Simulation summary

gaseous TeO2Cl2, name: dichlorodioxotellurium by binary-encounter-Bethe (BEB) theory on G0W0 levels//ωB97X-D3(BJ) (remark: not checked against measurements) -> total electron-impact ionization cross section at 12 eV 0.00140 Å², total electron-impact ionization cross section at 15 eV 1.08 Å², total electron-impact ionization cross section at 20 eV 4.02 Å², total electron-impact ionization cross section at 30 eV 8.27 Å², total electron-impact ionization cross section at 50 eV 12.1 Å², total electron-impact ionization cross section at 70 eV 13.0 Å²
a-InGaZnO4, metal with a share of the trapped electrons at an O vacancy holding one H (charge -1; with two electrons trapped on metals) by DFT (r2SCAN) (remark: such values missed their lab check; a learned potential made the glass; some sites may ionize in a larger cell; some sites aren't minima in HSE06; some sites include a lasting rearrangement of the glass; most sites are probably less stable than at charge +1) -> average magnitude of C_Q(⁷¹Ga) over 36 such Ga sites 21.0 MHz, smallest magnitude of the ⁷¹Ga quadrupole coupling constant C_Q over 36 sites where the metal is Ga 10.5 MHz, magnitude of the strongest ⁷¹Ga NMR quadrupolar coupling C_Q among 36 such Ga sites 40.4 MHz, 1σ dispersion of the absolute quadrupole coupling constant C_Q of gallium-71 over 36 sites occupied by gallium 6.9 MHz
Ge substituted for one Si atom in the top plane of the Si-terminated C49-TiSi2(021) surface, a < c < b axis convention by r2SCAN+rVV10 on rescaled rev-vdW-DF2 geometries (remark: the same calculation in rev-vdW-DF2 missed its lab check on pure metals; the real surface would probably be partly covered by its own adatoms) -> ΔE_sub (Ge from Ge(s), Si to Si(s)) -0.26 eV, segregation energy relative to the equivalent site 5.4 Å below the surface (negative if this site is favored) -0.52 eV
amorphous Ga-Zn-O with Ga:Zn = 1:5, O atom (bonded to 1 Ga and 3 Zn; 3.01 Å from the defect) at interstitial H (charge -1; as H on metal; nearest metals Zn at 1.6 Å, Zn at 1.7 Å, Zn at 2.7 Å, Zn at 2.9 Å and Zn at 3.0 Å) by LAK on r2SCAN geometries (remark: such values missed their lab check; a learned potential made the glass; usually not the lowest form at this charge; includes a lasting rearrangement of the glass) -> electric quadrupole coupling constant C_Q of the O-17 nucleus -2.47 MHz
amorphous Ga-Zn-O with Ga:Zn = 1:2, O atom (bonded to 1 Ga and 3 Zn; 3.63 Å from the defect) at an O vacancy with one H 3.9 Å away (charge -1; as H on metal; the missing O was bonded to 4 Zn; the metals nearest to the vacant site are Zn at 1.6 Å, Zn at 1.8 Å, Zn at 1.9 Å, Zn at 2.1 Å and Zn at 2.9 Å) by DFT (r2SCAN) (remark: such values missed their lab check; a learned potential made the glass; it may ionize in a larger cell; metals trap two of the electrons, and in HSE06 such forms are almost never as stable as charge +1) -> electric quadrupole coupling constant C_Q of the O-17 nucleus 1.84 MHz, electric field gradient asymmetry parameter 0.18
reaction Pt(CH3)2(CO)2(g) + HCOOH(g) → Pt(s) + CO2(g) + 2 CO(g) + 2 CH4(g) by r2SCAN+rVV10//rev-vdW-DF2 (remark: this method missed its lab check, putting depositions too far uphill) -> electronic energy of reaction -0.79 eV, Gibbs free energy of reaction at 200 °C and 1 bar partial pressure of each gas -2.65 eV, Gibbs free energy of reaction at 300 °C and 1 bar partial pressure of each gas -3.00 eV, Gibbs free energy of reaction at 400 °C and 1 bar partial pressure of each gas -3.35 eV
4H-carborundum, F at an interstitial site neighboring a Ti substitutional on Si, 4H polytype, charge 0, spin 1/2, on the quasi-cubic site of Si, about Cs symmetry, nucleus: Si with 4 C at 1.83 to 1.91 Å, 3.23 Å from the atom with the most spin, mean of 2 alike by DD-PBE0 on HSE06 geometries (remark: this charge is never the stable one; the isotropic part lacks core polarization) -> ²⁹Si isotropic hyperfine coupling constant -21.3 MHz, ²⁹Si anisotropic hyperfine parameter b (with A∥ = a + 2b) -1.05 MHz
charge-compensated Ca-doped tetragonal HfO2 (P42/nmc) with Ca on 6.25% of cation sites and vacancies on 3.12% of O sites, Hf30Ca2O62 SQS supercell, one configuration, matched to the polar phase's (111) plane at -2% biaxial strain, own lowest-energy orientation by r2SCAN+rVV10 (remark: this method missed its lab check; the tetragonal cell is distorted, and is tetragonal only on average) -> energy difference from the polar Pca2_1 film, E − E_film(Pca2_1) -38.6 meV per formula unit
nickel monogermanide (space group Pnma, orthorhombic), MnP-type phase, lattice parameters b < a < c, shear deformation in the (010)[100] system with relaxation of the other stresses by DFT (PBEsol) -> shear force per unit deformed area at 16.7% shear strain 13.8 GPa, shear force per unit deformed area at 17.1% shear strain 13.8 GPa, shear force per unit deformed area at 17.5% shear strain 13.7 GPa, shear force per unit deformed area at 17.9% shear strain 13.5 GPa, shear force per unit deformed area at 18.4% shear strain 13.2 GPa, shear force per unit deformed area at 19.2% shear strain 3.52 GPa
wurtzite beryllium monoxide, Cr at an interstitial site, at the energy minimum of the migration path by DFT (PBEsol) (remark: a rival form or path lies close; not checked against measurements) -> relaxation volume of the defect with charge +3, electron chemical potential at the VBM 18.8 Å3, ΔV_rel (q = +3, EF = EC) 41.9 Å3
the reaction PF3* → PF2* + F* on Al-terminated NiAl(100) by optB88-vdW//rev-vdW-DF2 (remark: not checked against measurements; an adsorbate has partly split) -> reaction energy at infinite separation of the adsorbed species -1.87 eV
vacancy on the Si site near the interface of HfO2/SiO2 on Si0.75Ge0.25(001) pseudomorphic to Si, 4.5 Å into the Si0.75Ge0.25 from interface 4, the lower (001) face of Si0.75Ge0.25 against SiO2, site bonded to 1 Ge + 3 Si by DFT (r2SCAN) (remark: one site in one model; shallow levels aren't counted; includes a wider rearrangement of the stack) -> preferred charge state in the p-type limit (Fermi level at the Si0.75Ge0.25 VBM) 0.00 e, equilibrium charge state with EF at the conduction band edge of Si0.75Ge0.25 -2 e
rutile (titanium(IV) oxide), Ta at an interstitial site by hybrid DFT (HSE06) (remark: a lower state may be missing; spin-orbit coupling matters here, and is left out; a less sure level; less sure for a partly filled d or f shell; the host's gap is unsure; the guest may have taken a host atom's site; this method missed its lab check) -> (4+/3+) CTL below the CBM 0.06 eV
α-Al2O3 (space group R-3c), Tc on Al's site, in its lowest form at each charge by DFT (r2SCAN) (remark: the supercell may bias an open shell's anisotropy; not checked against measurements) -> minimum principal component of the elastic dipole tensor, charge state +1, Fermi level at the valence band maximum (positive for expansion) 9.1 eV, median eigenvalue of Pij for q = +1 and EF = Ev (positive = lattice expansion) 9.1 eV, P_max(q = +1, EF = E_VBM), largest eigenvalue of the elastic dipole tensor (positive = expansion) 16.4 eV
rutile germanium(IV) oxide, Nb substitutional on Ge, minimum-energy configuration at every charge state by hybrid DFT (HSE06) (remark: the supercell may bias an open shell's anisotropy; not checked against measurements) -> thermodynamic transition level ε(+1/0) relative to the valence band maximum at a hydrostatic volumetric strain of -1.5% 2.914 eV, thermodynamic transition level ε(+1/0) relative to the valence band maximum at a hydrostatic volumetric strain of +1.5% 2.881 eV, ε(+1/0) − E_VBM at -2% biaxial (001) strain 2.860 eV, ε(+1/0) − E_VBM at +2% biaxial (001) strain 2.986 eV, CTL (+1/0) referenced to the valence band edge at -1% strain, uniaxial loading along [100] 2.895 eV, CTL (+1/0) referenced to the valence band edge at +1% strain, uniaxial loading along [100] 2.912 eV
SiH2I2 adsorbed at 13.4 Si nm⁻² precoverage on the Ni-terminated δ-Ni2Si(100) surface (axes b<a<c), supercell area of 1.05 nm² by r2SCAN+rVV10//rev-vdW-DF2 (remark: the same calculation in rev-vdW-DF2 missed its lab check on clean surfaces; an adsorbate has partly split; an adsorbed state may be short-lived; it may split as it lands; it binds differently on the clean surface) -> change in adsorption energy relative to the clean surface (positive = weaker binding) 2.22 eV